Calculated properties

Ga4TeSe2S (P3m1) / PET-OMat-S+D3(BJ) (machine-learned potential) (remark: doubtful: the cell and its end members may not have kept one structure) / enthalpy of mixing ΔH_mix from the P3m1 end members Ga4TeSe3 and Ga4TeS3 4.970 meV/atom